Computed values

When tetragonal CaGe$_2$Rh$_2$(100) surface in #129 (4.2 Å thick film) is calculated with SOGGA, the workfunction is 3.94 eV.

When a (001) film of Y2Sb (about 8 Å thick, with Lu for the outermost Y) is calculated with HSE12s, the calculated band gap is 0.00 eV.

When monoclinic BiCl$_6$CuTl(100) surface in #5 (13.8 Å thick film) is calculated with hybrid DFT (HSE06), the calculated band gap is 2.27 eV.

When a 2D sheet of orthorhombic Br$_2$FY in #71 (1-layer-thick film) is calculated with HSE06+D3, the cleaving energy is 0.12 J/m^2.

When tetragonal IrRuSi$_2$Sr(100) surface in #119 (10.4 Å thick film) is calculated with DFT (LDA) (remark: doubtful: it includes the strain energy of another functional's geometry), the γ$_{surf}$ is 2.05 J/m^2.

We ran DFT (r2SCAN) on monoclinic GaN$_6$Sc$_5$(010) surface in #12 (14.1 Å thick film) and found that its mean NN distance is 2.140 Å, its height difference between the highest and lowest nuclei in the film is 12.48 Å and its shortest nearest-neighbor distance is 1.990 Å.

We ran r²SCAN+rVV10+SOC on tetragonal Ba$_2$I$_2$MgS$_2$ in #139 (remark: doubtful: it includes the strain energy of another functional's geometry) and found that its ΔE$_f$ is -2.24 eV atom⁻¹.

We ran DFT-PBEsol on a (010)-oriented film of Al$_2$Ge$_2$Sr$_3$ (roughly 7 angstroms thick) and found that its electronic density of states near the Fermi level (within about 0.2 eV) is 0.620 states/eV per atom.

When the point defect $\mathrm{Mg_{Nb}}$ in C15 Cr$_2$Nb (1-in-8 replacement) is calculated with DFT (r2SCAN), the electronic density of states near the Fermi level (within about 0.4 eV) is 0.777 states/eV per atom.

We ran PET-OMat-S (machine-learned potential) on monoclinic Co$_2$MnNi$_4$ in #8 and found that its cell volume per atom is 10.8 Å^3/atom.

We ran DFT (r2SCAN) on the point defect $\mathrm{v_{O}}^{0}$ (next to 1 Al, 1 In and 1 Zn) in orthorhombic AlInO$_4$Zn in #63 (28-atom supercell) and found that its average outward movement of the atoms coordinating the defect site is -0.143 Å and its greatest distance moved by any host atom is 0.250 Å.

We ran DFT-PBEsol on the point defect $\mathrm{Cr_{Ti}}$ (site 4 of 5) in rhombohedral Hf$_2$N$_8$Ti$_5$Zr in #160 (x_Cr = 6.67%) and found that its electronic density of states near the Fermi level (within about 0.4 eV) is 0.384 states/eV per atom and its spin polarization ratio near the Fermi energy is 0.95 %.